According to transition-state theory on ωB97M-V//r²SCAN+rVV10, the reaction O-H* + Ru(tmm)(CO)3 → O-Ru(CO)3(tmm·H)* (Ru(tmm)(CO)3 = tricarbonyl(trimethylenemethane)ruthenium) on aminated m-HfO2(001) (3.8 μ-NH2 and 3.8 μ-OH per nm²) (supercell area 1.06 nm², p_gas = 10 Pa) (remark: r2SCAN+rVV10 missed its lab check on sticking probabilities; a lower path may exist; a lower, reacted state exists; crowded by its periodic images; the slab has a lower form; with estimated vibrations) has a log10 k_fwd (k_fwd in s⁻¹, adsorbed reactant) at 250 °C of -12.4.
At the transition-state theory on rev-vdW-DF2//r²SCAN+rVV10 level, the reaction [C4H9S]* + SiH2(NEt2)2 → NEt2* + [C4H9S]SiH2(NEt2) (SiH2(NEt2)2 = bis(diethylamino)silane) at a full inhibitor layer of butanethiol (bound by BuSH → C4H9S* + ½ H2; 5.7 per nm²) on bare (0001) face of ruthenium (supercell area 1.57 nm², p_gas = 10 Pa) (remark: not checked against measurements; from a constrained structure, not a true saddle; with estimated vibrations) shows a log10 k_fwd (k_fwd in s⁻¹, adsorbed reactant) at 250 °C of -60.2.
At the transition-state theory on optB88-vdW//r²SCAN+rVV10 level, the reaction O-H* + Ru(tmm)(CO)3 → O-Ru(CO)3(tmm·H)* (Ru(tmm)(CO)3 = tricarbonyl(trimethylenemethane)ruthenium) at a full inhibitor layer of phenol (bound by phenol + OH* → C6H5O* + H2O; 4.1 per nm²), less one molecule per cell, on amorphous SiO2 with 4.1 OH per nm² (1.45 nm² cell, gas at 10 Pa) (remark: not checked against measurements; from a constrained structure, not a true saddle; one patch of a glass that a learned potential made; the slab has a lower form; with estimated vibrations) shows a log10 k_fwd (k_fwd in s⁻¹, adsorbed reactant) at 250 °C of -5.1.
At the transition-state theory on rev-vdW-DF2//r²SCAN+rVV10 level, the reaction [C6H6N]* + AlHMe2 → Me* + [C6H6N]AlHMe (AlHMe2 = hydridodimethylaluminium) at a full inhibitor layer of aniline (bound by aniline → C6H6N* + ½ H2; 5.4 per nm²) on bare (111) face of copper (supercell area 1.48 nm², p_gas = 10 Pa) (remark: not checked against measurements; a lower path may exist; an inhibitor lifts off the surface, over an unknown barrier; from a constrained structure, not a true saddle; includes a rearrangement of the surface; its electronic state is in doubt; the top may be a constrained point on the way into the layer; with estimated vibrations) shows a log10 k_fwd (k_fwd in s⁻¹, adsorbed reactant) at 250 °C of -21.6.
At the transition-state theory on optB88-vdW//r²SCAN+rVV10 level, the reaction Hf(MeCp)2Me2 → Hf(MeCp)Me2* + MeCp* (Hf(MeCp)2Me2 = dimethylbis(methylcyclopentadienyl)hafnium) at a full inhibitor layer of acetic acid (bound by AcOH → C2H3O2* + ½ H2; 7.4 per nm²), less one molecule per cell, on bare (110) face of tungsten (supercell area 1.48 nm², p_gas = 10 Pa) (remark: not checked against measurements; a surface atom is drawn up, over an unknown barrier; from a constrained structure, not a true saddle; its electronic state is in doubt; the inhibitors move aside, over an unknown barrier; with estimated vibrations) shows a log10 k_fwd (k_fwd in s⁻¹, adsorbed reactant) at 250 °C of -47.9.
According to transition-state theory on rev-vdW-DF2//r²SCAN+rVV10, the reaction Ru(EtCp)(NC4H4) → Ru(NC4H4)* + EtCp* (Ru(EtCp)(NC4H4) = (ethylcyclopentadienyl)(pyrrolyl)ruthenium) on TiN(100) (clean surface) (supercell area 1.16 nm², p_gas = 10 Pa) (remark: this method missed its lab check on sticking probabilities; a lower, reacted state exists; crowded by its periodic images; with estimated vibrations) has a log10 k_fwd (k_fwd in s⁻¹, adsorbed reactant) at 250 °C of -1.7.
At the transition-state theory on optB88-vdW//r²SCAN+rVV10 level, the reaction Ru(tmm)(CO)3 → Ru(tmm)(CO)3* (between the inhibitors; Ru(tmm)(CO)3 = tricarbonyl(trimethylenemethane)ruthenium) at a full inhibitor layer of bis(dimethylamino)dimethylsilane (bound by SiMe2(NMe2)2 → SiC6H17N2* + ½ H2; 2.0 per nm²) on bare (110) face of molybdenum (supercell area 1.54 nm², p_gas = 10 Pa) (remark: not checked against measurements; from a constrained structure, not a true saddle; the inhibitors move aside, over an unknown barrier; the top may be a constrained point on the way into the layer; with estimated vibrations) shows a log10 k_fwd (k_fwd in s⁻¹, adsorbed reactant) at 250 °C of 11.2.
At the transition-state theory on optB88-vdW//r²SCAN+rVV10 level, the reaction C3H9Si* + H2O → C3H10OSi + H* at a full inhibitor layer of (dimethylamino)trimethylsilane (bound by SiMe3(NMe2) + H* → SiC3H9* + C2H7N; 2.5 per nm²) on Ru(0001) surface covered by disordered RuO2 with 3.8 OH/nm² (Ru native-oxide model) (supercell area 1.57 nm², p_gas = 10 Pa) (remark: r2SCAN+rVV10 missed its lab check on layers' densities and losses; a higher saddle may lie on the way; a lower path may exist; its electronic state is in doubt; one patch of a glass that a learned potential made; with estimated vibrations) shows a log10 k_fwd (k_fwd in s⁻¹, adsorbed reactant) at 250 °C of -5.1.
According to transition-state theory on HSE06-D3(BJ)//r²SCAN+rVV10, the reaction Ru(acac)2(CO)2 → RuC12H14O6* (in which the surface's Si-Si bond parts; Ru(acac)2(CO)2 = bis(acetylacetonato)dicarbonylruthenium) on Si(100)-(2×1):H with one H per dimer atom (supercell area 2.36 nm², p_gas = 10 Pa) (remark: r2SCAN+rVV10 missed its lab check on sticking probabilities; with estimated vibrations) has a log10 k_fwd (k_fwd in s⁻¹, adsorbed reactant) at 250 °C of -10.2.
At the transition-state theory on HSE06-D3(BJ)//r²SCAN+rVV10 level, the reaction N-H* + Ru(tmm)(CO)3 → N-Ru(CO)3(tmm·H)* (Ru(tmm)(CO)3 = tricarbonyl(trimethylenemethane)ruthenium) on β-Si3N4(0001) with 6.0 Si-H and 6.0 NH per nm² (1.50 nm² cell, gas at 10 Pa) (remark: r2SCAN+rVV10 missed its lab check on sticking probabilities; with estimated vibrations) shows a log10 k_fwd (k_fwd in s⁻¹, adsorbed reactant) at 250 °C of -15.8.